compound, symmetry, case, theory, remark, result
bixbyite indium sesquioxide, Ia3̄, "complex of N replacing O and F replacing O, most stable configuration of each charge state", DFT-HSE06, the supercell may bias an open shell's anisotropy; not checked against measurements, "lowest (most negative or least positive) strain derivative of the formation energy among defect orientations, (001) biaxial tension, charge state +1, Fermi level at the valence band maximum -72 meV/%; max. slope of formation energy vs. (001) biaxial tensile strain across orientational variants of the defect, q = +1, EF = VBM -31 meV/%; strain derivative of the defect formation energy for uniaxial stress along [110] (tensile strain positive), charge state +1, EF at the VBM, minimum over defect orientations -53 meV/%; max. dE_f/dε over orientations (uniaxial stress ∥ [110], tensile ε > 0, q = +1, EF = E_VBM) 4 meV/%"
HfO2, Pca21, "C on O's site next to Si on Hf's site, in its lowest form at each charge", DFT-r2SCAN, the supercell may bias an open shell's anisotropy; not checked against measurements, "change in formation energy per unit tensile biaxial strain in the (001) plane for charge state +1 with the Fermi level at the valence band maximum -131 meV/%; strain derivative of the defect formation energy under uniaxial tension along [100], charge state +1, Fermi level at the VBM -29 meV/%"
HfZrO4, Pc, "Ta on Hf's site, an ordered alloy, in its lowest form at each charge", DFT-r2SCAN, the supercell may bias an open shell's anisotropy; not checked against measurements, "change in formation energy per unit tensile biaxial strain in the (001) plane for charge state -1 with the Fermi level at the valence band maximum -2 meV/%; strain derivative of the defect formation energy under uniaxial tension along [100], charge state -1, Fermi level at the VBM 32 meV/%"
α-aluminium oxide, -, "C replacing O, most stable configuration of each charge state", DD-r2SCAN, the supercell may bias an open shell's anisotropy; not checked against measurements, "change in formation energy per unit tensile biaxial strain in the (001) plane for charge state -1 with the Fermi level at the valence band maximum -273 meV/%; strain derivative of the defect formation energy for uniaxial stress along [100] (tensile strain positive), charge state -1, EF at the VBM, minimum over defect orientations -115 meV/%; max. dE_f/dε over orientations (uniaxial stress ∥ [100], tensile ε > 0, q = -1, EF = E_VBM) -87 meV/%"
beta-silicon nitride, P6₃/m, "C interstitial, most stable configuration of each charge state", DFT-HSE06, the supercell may bias an open shell's anisotropy; not checked against measurements, "change in formation energy per unit tensile biaxial strain in the (001) plane for charge state -1 with the Fermi level at the valence band maximum -32 meV/%; strain derivative of the defect formation energy for uniaxial stress along [100] (tensile strain positive), charge state -1, EF at the VBM, minimum over defect orientations -46 meV/%; max. dE_f/dε over orientations (uniaxial stress ∥ [100], tensile ε > 0, q = -1, EF = E_VBM) 29 meV/%"
β-Ga2O3, C2/m, "Bi on Ga's site, in its lowest form at each charge", DFT-HSE06, the supercell may bias an open shell's anisotropy; not checked against measurements, "change in formation energy per unit tensile biaxial strain in the (001) plane for charge state +1 with the Fermi level at the valence band maximum -230 meV/%; strain derivative of the defect formation energy under uniaxial tension along [100], charge state +1, Fermi level at the VBM -41 meV/%"
InGaZnO₄ (IGZO), P2/m, "In vacancy defect, no cation disorder, lowest-energy defect geometry at each charge", DD-r2SCAN, the supercell may bias an open shell's anisotropy; not checked against measurements, "change in formation energy per unit tensile biaxial strain in the (001) plane for charge state -2 with the Fermi level at the valence band maximum -29 meV/%; strain derivative of the defect formation energy under uniaxial tension along [100], charge state -2, Fermi level at the VBM 14 meV/%"
α-quartz silicon dioxide, P3₂21, "C interstitial, most stable configuration of each charge state", DFT-r2SCAN, the supercell may bias an open shell's anisotropy; not checked against measurements, "change in formation energy per unit tensile biaxial strain in the (001) plane for charge state -1 with the Fermi level at the valence band maximum -61 meV/%; strain derivative of the defect formation energy for uniaxial stress along [100] (tensile strain positive), charge state -1, EF at the VBM, minimum over defect orientations -54 meV/%; max. dE_f/dε over orientations (uniaxial stress ∥ [100], tensile ε > 0, q = -1, EF = E_VBM) 6 meV/%"
hexagonal La2O3, P-3m1, "vanadium (V, which isn't a vacancy) on La's site, in its lowest form at each charge", DFT-HSE06, the supercell may bias an open shell's anisotropy; not checked against measurements, "change in formation energy per unit tensile biaxial strain in the (001) plane for charge state +1 with the Fermi level at the valence band maximum 181 meV/%; strain derivative of the defect formation energy for uniaxial stress along [100] (tensile strain positive), charge state +1, EF at the VBM, minimum over defect orientations 22 meV/%; max. dE_f/dε over orientations (uniaxial stress ∥ [100], tensile ε > 0, q = +1, EF = E_VBM) 35 meV/%"
monoclinic ZrO2, P21/c, "Co on Zr's site, in its lowest form at each charge", DFT-r2SCAN, the supercell may bias an open shell's anisotropy; not checked against measurements, "change in formation energy per unit tensile biaxial strain in the (001) plane for charge state -2 with the Fermi level at the valence band maximum -50 meV/%; strain derivative of the defect formation energy under uniaxial tension along [100], charge state -2, Fermi level at the VBM -84 meV/%"
hafnon (hafnium orthosilicate), -, "complex of the H interstitial and B replacing Si, most stable configuration of each charge state", DD-r2SCAN, the supercell may bias an open shell's anisotropy; not checked against measurements, "change in formation energy per unit tensile biaxial strain in the (001) plane for charge state +1 with the Fermi level at the valence band maximum 6 meV/%; strain derivative of the defect formation energy for uniaxial stress along [100] (tensile strain positive), charge state +1, EF at the VBM, minimum over defect orientations -68 meV/%; max. dE_f/dε over orientations (uniaxial stress ∥ [100], tensile ε > 0, q = +1, EF = E_VBM) 74 meV/%"
MgO, Fm-3m, "Cr on Mg's site, in its lowest form at each charge", DFT-r2SCAN, the supercell may bias an open shell's anisotropy; not checked against measurements, "minimum dE_f/dε over defect orientations for biaxial tensile strain in the (001) plane, charge state 0 -82 meV/%; maximum dE_f/dε over defect orientations for biaxial tensile strain in the (001) plane, charge state 0 36 meV/%; lowest slope of formation energy vs. tensile strain among defect orientations, uniaxial stress along [110], charge 0 -39 meV/%; maximum ∂E_form/∂ε over orientations, uniaxial tension along [110] with lateral relaxation, charge state 0 17 meV/%"
rhombohedral lanthanum aluminum oxide, -, "La vacancy defect, most stable configuration of each charge state", DFT-HSE06, "rough, as the host's stress is far from linear; the supercell may bias an open shell's anisotropy; not checked against measurements", "change in formation energy per unit tensile biaxial strain in the (001) plane for charge state -2 with the Fermi level at the valence band maximum 70 meV/%; strain derivative of the defect formation energy for uniaxial stress along [100] (tensile strain positive), charge state -2, EF at the VBM, minimum over defect orientations -68 meV/%; max. dE_f/dε over orientations (uniaxial stress ∥ [100], tensile ε > 0, q = -2, EF = E_VBM) 57 meV/%"